Computed values

Task: estimate the r²SCAN ΔSCF on r²SCAN+rVV10 geometries result for a surface Al atom (bonded to 6 Ni and 4 Al, and to Br of the adsorbate; 0.1 Å below the adsorbate-free surface's top heavy atom; one of 2 alike) beside reacted Br2 (split into 2 × Br (on Al and Ni)) on clean NiAl(110) surface (at a coverage of 1.08/nm²) (remark: its lab check passed, but had no case like this; its calibration, in a metal, may not carry over; other products may be lower).
Answer: binding energy of the Al 2p3/2 photoemission line (zero at the Fermi level, calibrated using one measured line) 72.79 eV

Task: estimate the PBEsol ΔSCF on r²SCAN+rVV10 geometries result for an Al atom (bonded to 4 C; one of 2 alike) of gaseous trimethylaluminium dimer (Al2Me6) (free gas-phase molecule) (remark: its lab check passed, but lacked some of these elements; its calibration, in a metal, may not carry over).
Answer: aluminum 2p3/2 ionisation energy referred to the vacuum level and calibrated against one measured line 78.85 eV

Q: What does r²SCAN ΔSCF on r²SCAN+rVV10 geometries give for an Al atom (in CH3Al; bonded to C, and to 3 O of the surface) of reacted AlMe3 (split into CH3Al (on O) and 2 × CH3 (on Al)) on clean α-Al₂O₃(0001) (at a coverage of 0.73/nm²) (remark: its lab check passed, but had no case like this; its calibration, in a metal, may not carry over; other products may be lower)?
A: The Al 2p3/2 XPS peak position on a binding-energy scale zeroed at the adsorbate-free surface's vacuum level and calibrated with one measured line is 78.87 eV.

Q: What does RPBE ΔSCF on r²SCAN+rVV10 geometries give for a surface Al atom (bonded to 6 Ru and 3 Al, and to S of the adsorbate; level with the adsorbate-free surface's top heavy atom) beside intact adsorbed COS on bare RuAl(110) (coverage 1.00 per nm²) (remark: its lab check passed, but had no case like this; its calibration, in a metal, may not carry over; at best metastable, as a reacted form is lower)?
A: The binding energy of the Al 2p3/2 photoemission line (zero at the Fermi level, calibrated using one measured line) is 72.21 eV.